Computed values

With r2SCAN, we obtain for the a-HfSiO4/crystalline MoVN2 interface (remark: a learned potential made the glass) a work function of the parted electrode of 3.431 eV and a unrelaxed work of separation of 1.130 J/m².